First-principles data

With r²SCAN, we obtain for the (101̄1) face of FeRh₄Si₂ in R3̄m (slab thickness = 6.9 Å) a calculated VBM–CBM gap of 0.00 eV.
Calculations on Co₃Al₄ in C2/m with HISS yield a calculated VBM–CBM gap of 0.00 eV.
With BEEF-vdW, we obtain for the (001) face of Zr₂RhNi₆ in C2/m (slab thickness = 6.0 Å) a calculated VBM–CBM gap of 0.00 eV.
Calculations on CrFeIr₆ in Pmma with r²SCAN (remark: not the ground state) yield a calculated VBM–CBM gap of 0.00 eV.
With HISS, we obtain for the (110) face of Fe₂AlSi in P4/mmm (slab thickness = 3.9 Å) a calculated VBM–CBM gap of 0.00 eV.
Calculations on AgCo₄MnSe₈ in F4̄3m with HSE yield a calculated VBM–CBM gap of 0.00 eV.
Calculations on the (010) face of Y₆Rh₅Cu in Cmmm (slab thickness = 21.5 Å) with HSE yield a calculated VBM–CBM gap of 0.00 eV.
With GGA-PBEsol, we obtain for the (112̄0) face of AuAg₃In in R3m (slab thickness = 8.9 Å) a calculated VBM–CBM gap of 0.00 eV.
With evGW@r2SCAN, we obtain for Ag₂HgGeS₄ in I4̄ a calculated VBM–CBM gap of 1.43 eV.
Calculations on CaTlTeI in R3m with SCAN+rVV10 yield a calculated VBM–CBM gap of 2.28 eV.
Calculations on the (100) surface of TaRhNiCu in I-4m2 (5.7 Å film) with HSE yield a calculated VBM–CBM gap of 0.00 eV.
Calculations on a (001)-oriented slab of TaPt₂ (~8 Å slab cut parallel to {11-20} of the hexagonal parent structure, with V occupying the outermost Ta sites) with GGA-PBEsol yield a calculated VBM–CBM gap of 0.00 eV.
With HSEsol, we obtain for the (112̄0) face of CdHgSSe in P3m1 (slab thickness = 6.3 Å) a calculated VBM–CBM gap of 2.31 eV.
With GAM, we obtain for the (010) face of Y₆P₅As in C2/m (slab thickness = 11.9 Å) a calculated VBM–CBM gap of 0.00 eV.
With HSEsol, we obtain for Mg₂CdY₃Cu₃ in Amm2 a calculated VBM–CBM gap of 0.00 eV.
Calculations on IrB₂ in Pmmn with HSE yield a calculated VBM–CBM gap of 0.00 eV.
With HSE, we obtain for the (100) face of PdAg₅ in Cmmm (slab thickness = 8.1 Å) a calculated VBM–CBM gap of 0.00 eV.
Calculations on the (100) surface of YZnGa3 in I4mm (8.3 Å film) with HSE yield a calculated VBM–CBM gap of 0.00 eV.
With HSE, we obtain for a (110)-oriented slab of Mg₄ZnGa (around 12 angstroms thick, outermost gallium swapped out for silicon) a calculated VBM–CBM gap of 0.00 eV.
With GW (G0W0@r2SCAN), we obtain for a sheet of MgI2 in P3m1 (1 layer) a calculated VBM–CBM gap of 6.44 eV.
With GGA-PBEsol, we obtain for the (100) surface of CaHf2Ir2 in I4/mmm (4.4 Å film) a calculated VBM–CBM gap of 0.00 eV.
With r²SCAN, we obtain for a 2D sheet of V₂S in P4/nmm (layer number N = 1) a calculated VBM–CBM gap of 0.00 eV.
With HSE12s, we obtain for MgHgZnS3 in Imm2 a calculated VBM–CBM gap of 2.37 eV.
With GGA-PBEsol, we obtain for the (100) face of Y₅SiSe₄ in I4/m (slab thickness = 13.6 Å) a calculated VBM–CBM gap of 0.00 eV.